Calculated properties

crystal; symmetry; case; method; remark; result
monoclinic Cd₃Hg₃S₂Te₄; Pm; neutral Cd vacancy defect (Vac_Cd) (next to 4 Te), 24-atom host supercell, chemical potentials taken from the elemental phases; DFT (PBEsol); doubtful; energy of formation 1.8 eV
Ti2NbSi2; P4/mbm; Mn substituting for Ti, 1 in 12; hybrid DFT (HSE06); -; "average DOS within approximately ±0.4 eV of the Fermi level 0.370 states/eV per atom; spin polarization P close to the Fermi level 4.28 %; net magnetic moment of the simulation cell (spin only) 2.721 μ_B; largest local spin magnetic moment μ_spin 3.788 μ_B"
D019 Ti3Sn; P63/mmc; (10-10) surface, 15.2 Å film; r2SCAN+SOC; doubtful: it includes the strain energy of another functional's geometry; E_surf 1.7 J m-2
Ag2Cu7; I4/mmm; (110) surface, 7.7 Å film; hybrid DFT (HSE06); -; calculated energy gap 0.0 eV
B₄CO₄; -; (110) surface slab, ca. 12 Å thick, in the ordered crystal's own setting, outermost O sites occupied by S; MVS; -; electron affinity (EA) 3.9 eV
(110)-oriented tetragonal TiRuRhZn surface; P4mm; 8.6 Å thick film; rev-vdW-DF2; -; vacuum work function 4.8 eV
(101̄0)-oriented hexagonal TaCrAlC surface; P6₃mc; 5.1 Å thick film; AM05; doubtful; vacuum work function 4.2 eV
trigonal KAgRuF₆; P312; neutral He interstitial (Heᵢ), 27-site supercell; DFT-LDA; -; net magnetic moment of the simulation cell (spin only) 6 μ_B
trigonal ordered In₀.₆₂₅Ga₀.₃₇₅Se₀.₆₂₅S₀.₃₇₅; P3m1; neutral Ga vacancy defect (Vac_Ga) (site 1 of 3), 48-atom host supercell, chemical potentials taken from the elemental phases; HSE06+D3(BJ); doubtful: it includes the strain energy of another functional's geometry; energy of formation 2.9 eV
(010)-oriented orthorhombic Mg₄La₂PtPd surface; Amm2; 6.4 Å thick film; DFT (r2SCAN); -; E_surf 1.0 J m-2
(001)-oriented cubic SrAuP surface; P2₁3; 6.5 Å thick film; DFT (PBEsol); -; electron affinity (EA) 3.5 eV
tetragonal FeGa₅; I4/mcm; -; PBEsol+DMFT; -; "largest long-lived d-shell local moment in the paramagnetic state 0.716 μ_B; largest unscreened (instantaneous) d-shell local moment 1.824 μ_B"
tetragonal Ga₇N₂P₅; I4̄m2; Cd on the Ga site (Cd_Ga) (site 4 of 4), 14.3% Cd substitution; DFT (PBEsol); doubtful; "net magnetic moment of the simulation cell (spin only) 0.213 μ_B; largest local spin magnetic moment μ_spin 0.080 μ_B"
triclinic SiO₂; P1; H on the O site (H_O) (site 3 of 8), site fraction 1/32; DFT (PBEsol); -; energy of substitution 6.5 eV
cubic ZrCu₂Ga; Fm3̄m; -; DFT-LDA; -; average DOS within approximately ±0.4 eV of the Fermi level 0.305 states/eV per atom
Mn2Ge; P63/mmc; (10-10) surface, 3.6 Å film; r2SCAN+SOC; doubtful: it includes the strain energy of another functional's geometry; E_surf 1.2 J m-2